Calculated properties

Calculations on an O atom (bonded to 2 Si at 1.60 Å with an angle of 153°; 2.3 Å from the defect's centre; 1.9 Å into the amorphous SiO2 from the SiO2/HfO2 interface nearest the channel's lower face) at interstitial H (charge -1; 0.6 Å into the amorphous SiO2 from the SiO2/HfO2 interface nearest the channel's lower face) in a stack of HfO2/SiO2 on Si(110) with PBEsol ΔSCF on HSE06 geometries (remark: atoms' shifts narrowly missed their lab check; one small model of the interface) yield an O 1s binding energy shift with respect to the same atom without the defect of -0.67 eV, an O 1s initial-state shift referenced to the same atom without the defect of -0.75 eV and a core-hole screening contribution to the O 1s shift with respect to the same atom in the absence of the defect of 0.08 eV.
With LC-ωPBE-D3(BJ)/SMD//B3LYP-D4, we obtain for aqueous-phase oxidative attack of H2SO5 on the Ge–Ge bond of a GeH2(OH)-GeH3 cluster representing germanium (3 further explicit waters, etchant at 1 mol/L, its parts already together, multistep oxidation) (remark: this method missed its lab check) a G(reactant complex) − G(separated reactants) at 25 °C of 1.2 kJ mol⁻¹, a ΔG of TS1 for Ge-O bond formation at 25 °C with respect to the separate reactants of 22.2 kJ mol⁻¹, a free energy of intermediate 1 (adduct) at 25 °C with respect to the separated reactants of 18.1 kJ mol⁻¹, a Gibbs free energy of the second transition state (H transfer) relative to the separated reactants at 25 °C of 19.8 kJ mol⁻¹, a ΔG(IM2) relative to isolated reactants (adduct, T = 25 °C) of 10.5 kJ mol⁻¹ and a Gibbs energy of the third transition state relative to the separated reactants (2 Ge-O bonds form, Ge-Ge breaks, O-O breaks and H transfer, 25 °C) of 138.1 kJ/mol.
With HSE06 ΔSCF on r2SCAN+rVV10 geometries, we obtain for a surface Al atom (bonded to 3 N, and to C of the adsorbate; 1.8 Å below the adsorbate-free surface's top heavy atom; one of 2 alike) beside intact adsorbed SiMe3Cl on F/AlN(0001) at θ = 0.75 F per surface Al (coverage 1.00 per nm²) (remark: its lab check passed, but had no case like this; the slab has an unscreened polarization field; the slab's own field lowers the top's lines by roughly 0.55 eV against the substrate's; its calibration, in a metal, may not carry over; at best metastable, as a reacted form is lower; a bond of the surface opens) an Al 2p3/2 binding energy (referenced to the vacuum level of the adsorbate-free surface, calibrated to one measured line) of 80.77 eV.
With HSE06, we obtain for Os on Ga's site in zinc-blende GaAs (space group F-43m) (in its lowest form at each charge) (remark: the spin is unsure) a hydrostatic strain-induced shift in formation energy for charge state q = -1 at ΔV/V = -1.5%, with EF at the valence band maximum of -10 meV, a formation energy relative to the unstrained crystal at -2% biaxial strain in the (001) plane, most stable orientation, defect charge -1, Fermi energy at the valence band edge of -148 meV, a strain-induced shift in formation energy for the lowest-energy defect orientation, uniaxial stress along [110], -1% strain, q = -1, EF = E_VBM of -94 meV and a strain-induced shift in formation energy for the lowest-energy defect orientation, uniaxial stress along [110], +1% strain, q = -1, EF = E_VBM of -52 meV.
Calculations on a SnSSe/PtSe2 van der Waals bilayer in AbC AbC stacking, upper SnSSe layer with S facing PtSe2, Se facing vacuum and Sn in between (sites lettered from the bottom, anions in capitals, strained to a common lattice) with rev-vdW-DF2 (remark: not checked against measurements; sensitive to the choice of valence shells) yield an interlayer gap Δz between the interfacial atomic planes of 2.686 Å.
With r²SCAN, we obtain for the recoil ejection of H from the surface of Si(111) surface capped with one H per outermost atom and then modified by adding HF at an areal density of 5.2 nm⁻² (kick along the outward normal to the H atom, which has 1 H-Si bond to the surface and lies 1.44 Å below the highest atom, 1.15 nm² cell at 0 K) (remark: Bader's method divides the host's own bonds unreliably) an average QTAIM charge of the Si atoms directly bonded to it before the impulse of 1.58 e.
Calculations on the reaction Cl* + H* → HCl(g) (recombinative desorption) at two top atoms that face each other across a trough (Ga-Cl and Sb-H) on otherwise clean GaSb(110) surface (1.58 nm² cell) with r2SCAN+rVV10 yield a transition-state interatomic distance of the Cl–H bond made in the reaction of 1.58 Å, a transition-state interatomic distance of the Sb–H bond broken in the reaction of 2.02 Å, a transition-state interatomic distance of the Ga–Cl bond broken in the reaction of 2.50 Å and a minimum possible magnitude of the imaginary frequency at the saddle point of 418 cm^-1.
Calculations on F-43m ZnTe containing 2.8×10²⁰ cm⁻³ of P_Te defects (1.56% of Te sites) (periodic array of neutral dopants, at the undoped r2SCAN+rVV10 lattice, no spin-orbit coupling) with r²SCAN (remark: not checked against measurements) yield a Fermi level position below the valence band maximum of 0.099 eV and an E_CBM − EF of 1.939 eV.
With HISS, we obtain for an O vacancy with added Cl near the interface of amorphous HfO2 on amorphous InGaZnO4 (5.7 Å into the amorphous HfO2 from interface 1) (remark: one site in one model; a lower structure may be missing; the defect moves or rebonds away from this site; includes a wider rearrangement of the stack; not checked against measurements) a binding energy of Cl relative to a free Cl atom (positive if bound), charge state +2 before and after binding of 0.76 eV.
Calculations on the reaction Ni(CH2CHCH2)(Cp)* → Ni(CH2CHCH)(Cp)* + H* on Si-terminated NiSi2(111) precovered with 7.8 Cl per nm² (1.15 nm² cell) with harmonic transition-state theory on rev-vdW-DF2 (remark: this method missed its lab check on clean surfaces' barriers; the surface itself rearranges; the layer rearranges into a higher form than its reference, and a lower one may exist; may be too fast, as any rise to the separated fragments isn't counted) yield a log10 of the forward rate constant in s⁻¹ at 200 °C of -10.2, a log10 of the forward rate constant in s⁻¹ at 300 °C of -6.4, a log10 of the forward rate constant in s⁻¹ at 400 °C of -3.7 and a log10 of the unblocked reaction probability per gas-surface encounter at 300 °C (no blocking by the layer) of -18.0.
With r²SCAN, we obtain for an O atom (bonded to 3 Ga at 1.89 to 1.98 Å) in amorphous In-Ga-O with In:Ga = 1:1 (defect-free, quenched sample 7) (remark: such values missed their lab check; a learned potential made the glass) a ¹⁷O C_Q of 6.02 MHz and an electric field gradient asymmetry parameter of 0.40.
With HSE06 on r2SCAN geometries, we obtain for an O atom (bonded to 1 Ga and 3 Zn; 2.88 Å from the defect) at an O vacancy holding two H (charge +2; as one H on metal and a hydroxyl; the missing O was bonded to 3 In and 1 Zn; nearest metals In at 2.0 Å, Zn at 2.3 Å, In at 2.4 Å, In at 2.8 Å and Zn at 2.8 Å) in non-crystalline In–Ga–Zn oxide with [In]:[Ga]:[Zn] = 2:1:3 (remark: such values missed their lab check; a learned potential made the glass; the sign means little, as η is near 1) a ¹⁷O C_Q of 2.79 MHz.
With RPBE on r2SCAN geometries, we obtain for an extra Sb atom in amorphous Ti38B25N37 (relaxed from the largest voids, mean over sites) (remark: not checked against measurements; a learned potential made the glass) an E_sol (ref. bulk Sb) of 2.26 eV.
With r2SCAN+rVV10, we obtain for a polar Pca2_1 Hf0.5Zr0.5O2(001) slab between the O faces of two RuO2(100) electrodes shorted together (8 cation planes thick, ordered alloy, rutile RuO2 strained to fit the film, abrupt single-domain model, polarization counted from cubic fluorite, with 1 O removed for each outermost cation at its top interface, polarized toward the top interface, planes counted from the interface that the polarization points away from) (remark: not checked against measurements; an electrode reconstructed) an avg. cation Bader charge, cation plane no. 1 of 2.66 e, an avg. cation Bader charge, cation plane no. 2 of 2.67 e, an avg. cation Bader charge, cation plane no. 3 of 2.67 e, an avg. cation Bader charge, cation plane no. 4 of 2.67 e, an avg. cation Bader charge, cation plane no. 5 of 2.67 e and an avg. cation Bader charge, cation plane no. 6 of 2.67 e.
With r²SCAN, we obtain for a Zn atom (bonded to 5 O at 1.95 to 2.27 Å) in amorphous Ga-Zn-O with Ga:Zn = 5:1 (defect-free, quenched sample 6) (remark: such values missed their lab check; a learned potential made the glass) a C_Q(⁶⁷Zn) of 31.5 MHz and an electric field gradient asymmetry parameter of 0.12.
Calculations on atomic N adsorbed on Ru(0001) precovered with 1.3 dmpd per nm² (1.59 nm² cell, dmpd: 2,4-dimethylpentadienyl) with r2SCAN+rVV10//rev-vdW-DF2 (remark: the same calculation in rev-vdW-DF2 missed its lab check on clean surfaces) yield a reaction energy of formation from gaseous NH3 and gaseous H2 of -0.39 eV.
Calculations on a Zn atom (bonded to 4 O; 3.74 Å from the defect) at an O vacancy (charge 0; the missing O was bonded to 1 Ga and 2 Zn; nearest metals Zn at 1.5 Å, Ga at 1.7 Å, Zn at 1.9 Å, Ga at 3.2 Å and In at 3.6 Å) in amorphous In-Ga-Zn oxide (In:Ga:Zn = 1:4:1) with HSE06 on r2SCAN geometries (remark: such values missed their lab check; a learned potential made the glass; includes a lasting rearrangement of the glass; the sign means little, as η is near 1) yield a C_Q(⁶⁷Zn) of -28.6 MHz.
Calculations on a Ga atom (bonded to 4 O; 3.76 Å from the defect) at interstitial H (charge -1; as H on metal; nearest metals In at 1.7 Å, Zn at 2.7 Å, Zn at 2.9 Å, Ga at 3.3 Å and Ga at 3.8 Å) in non-crystalline In–Ga–Zn oxide with [In]:[Ga]:[Zn] = 2:3:1 with HSE06 on r2SCAN geometries (remark: such values missed their lab check; a learned potential made the glass; usually not the lowest form at this charge; includes a lasting rearrangement of the glass) yield a ⁷¹Ga NMR quadrupolar coupling parameter C_Q of 21.9 MHz.
With DD-r2SCAN, we obtain for Al on Zn's site next to a vacancy of In in InGaZnO4 (space group P2/m) (with its cations ordered, on the In site with 6 O neighbours at a mean 2.19 Å, net spin 2 μB at charge 0 and 1 μB at charge -1) (remark: one charge is never the lowest (negative U); the same atoms are lower as another defect; the spin is unsure) a (0/-) charge transition level above the VBM of 1.44 eV and a (0/-) charge transition level below the CBM of 2.64 eV.
With HSE06 on r2SCAN geometries, we obtain for an O atom (bonded to 3 Ga at 1.90 to 1.93 Å) in amorphous Ga2O3 (defect-free, quenched sample 6) (remark: such values missed their lab check; a learned potential made the glass) a ¹⁷O C_Q of 4.91 MHz.
Calculations on an excess chlorine atom in a-Ta50Si20N30 (in one cell, at the highest saddle of the easiest endless path, with nearby atoms Ta 2.50, Si 2.54, Ta 2.54, N 2.56, Si 2.60, Ta 2.62, N 2.65 Å away, without zero-point energy) with PBEsol on rescaled r2SCAN geometries (remark: not checked against measurements; the chain of hops may not join up in DFT; for H in metallic glasses such barriers are mostly above the measured ones; a learned potential made the glass) yield an energy barrier to permeation per permeating atom measured from gas-phase Cl2 of 2.82 eV.
With LC-ωPBE-D3(BJ)/SMD//B3LYP-D4, we obtain for Si–N bond cleavage by aqueous OH⁻ in the silicon nitride cluster model SiF3-NHSi(NH2)3 (3 further explicit waters, etchant at 1 mol/L, associative path) (remark: this method missed its lab check) a G(reactant complex) − G(separated reactants) at 25 °C of 22.2 kJ mol⁻¹, a Gibbs free energy difference ΔG at 25 °C of transition state 1 (Si-O formation accompanied by H transfer) with respect to the sum of the isolated reactants of 40.1 kJ mol⁻¹, a free energy of intermediate 1 (adduct) at 25 °C with respect to the separated reactants of -66.5 kJ mol⁻¹, a Gibbs free energy of the second transition state (H transfer) relative to the separated reactants at 25 °C of -8.9 kJ mol⁻¹, a ΔG(IM2) relative to isolated reactants (adduct, T = 25 °C) of -14.9 kJ mol⁻¹ and a Gibbs free energy of the third intermediate (adduct) relative to the separated reactants at 25 °C of -29.3 kJ mol⁻¹.
Calculations on the (Mn_Ga–F_i) defect complex in wurtzite gallium nitride (charge +1, spin 1, about Cs symmetry, nucleus: N with 1 Mn at 1.91 Å and 3 Ga at 1.94 to 2.06 Å, 1.91 Å from the atom with the most spin) with HSE06 (remark: may be spin-contaminated) yield a p-orbital spin population in the atom's PAW sphere of -0.166 electrons.
With LAK on r2SCAN geometries, we obtain for an In atom (bonded to 5 O; 3.17 Å from the defect) at interstitial H (charge -1; as a hydroxyl; nearest metals Zn at 2.5 Å, In at 2.5 Å, Zn at 2.5 Å, In at 2.9 Å and Zn at 3.1 Å) in amorphous In-Zn-O with In:Zn = 2:1 (remark: such values missed their lab check, which had only other elements; a learned potential made the glass; it may ionize in a larger cell; metals trap two of the electrons, and in HSE06 such forms are almost never as stable as charge +1) a ¹¹⁵In NQCC (C_Q) of 123 MHz.
With ωB97M-V//PBE0-D3(BJ), we obtain for the gas-phase reaction Sr(NEt2)2 → SrH(NEt2) + EtN=CHMe (remark: not checked against measurements) a ΔrG (700 K, 1 bar) of 8 kJ mol⁻¹.
With GGA-PBEsol, we obtain for the (Nb_W–H_i) defect complex in 2H-tungsten diselenide (2H polytype, at the measured lattice, charge 0, C2v symmetry) an average distance between the defect H atom and 2 neighboring W atoms of 1.896 Å.
Calculations on the (Al_Si–O_N) defect complex in disilicon dinitride oxide (space group Cmc2_1) (charge -1, spin 1/2, about C1 symmetry, nucleus: N with 3 Si at 1.72 to 1.74 Å, 1.74 Å from the atom with the most spin) with r2SCAN on HSE06 geometries (remark: this charge is never the stable one) yield a ¹⁴N nuclear quadrupole coupling constant of -2.02 MHz and a ∫(ρ↑ − ρ↓) dV over the atom's Voronoi cell of 0.065 electrons.
With HSE06-D3(BJ)//r2SCAN+rVV10 with a CCSD(T) cluster correction, we obtain for the reaction O-H* + InMe3 → O-InMe2* + CH4 (first ligand exchange) on SiO2(101) in the α-cristobalite structure, with 2.4 trimethylsilyl ether (OSiMe3) groups and 2.4 OH per nm² (1.63 nm² cell) (remark: not checked against measurements) a pre-reaction adsorption energy (negative = energetically favorable) of -0.73 eV, an energy of the separated products relative to the separated reactants of -1.18 eV, an energy of the adsorbed products relative to the separated reactants, prior to desorption of -1.42 eV and a desorption energy E_des of the gaseous product of 0.23 eV.
With HSE06, we obtain for Si dangling-bond defect of the Si_2O≡Si type near the interface of HfO2 on Si(001) (0.4 Å into the Si from interface 1, the upper (001) face of Si against HfO2, total charge 0, reaction: Si-H → H in one of that atom's back bonds) (remark: one path at one site in one model; this method missed its lab check) an Ea,fwd of 1.94 eV, a reverse barrier of 0.07 eV and an energy difference between final and initial states, E_f − Ei of 1.87 eV.
Calculations on acid hydrolysis of the Si-O bond in the Si(CH2CH2CF3)(CH3)2-OSiH3 cluster model of a silylated oxide or low-k film by H3O⁺ in aqueous solution (3 further explicit waters, etchant at 1 mol/L, an alternative to the lowest path found, direct path with no adduct) with LC-ωPBE-D3(BJ)/SMD//B3LYP-D4 (remark: this method missed its lab check; probably too high, as the hydronium must stay beside the bond) yield a Gibbs free energy barrier at 25 °C (largest rise from the reactants or any preceding minimum) of 110.5 kJ mol⁻¹.
Calculations on a F_i center in niobium carbide (space group Fm-3m) (most stable site, F taken from HF with release of H2) with RPBE on rescaled r2SCAN geometries (remark: not checked against measurements; the defect's cell may have distorted, which slightly raises its energy) yield a solution energy E_sol excluding zero-point energy of 4.46 eV and an E_sol incl. r2SCAN ZPE of 4.40 eV.
Calculations on a Ga atom (neighbours O at 1.89, 1.95, 1.95 and 2.03 Å; H at 1.62 Å; nearest metal Ga at 2.76 Å; 1.62 Å from the defect) at an O vacancy holding two H (charge 0; as two H on metals; the missing O was bonded to 2 Ga and 2 Zn; nearest metals Ga at 2.2 Å, Ga at 2.4 Å, Zn at 2.5 Å, Zn at 2.6 Å and Ga at 3.6 Å) in amorphous Ga-Zn-O with Ga:Zn = 2:1 with r²SCAN (remark: not checked against measurements; a learned potential made the glass; with the core hole its sign may differ) yield an initial-state Ga 1s core-level binding energy shift relative to the Ga average in the defect-free film of -0.41 eV and a Ga 1s binding energy shift without final-state effects, relative to the same atom in the absence of the defect of -0.01 eV.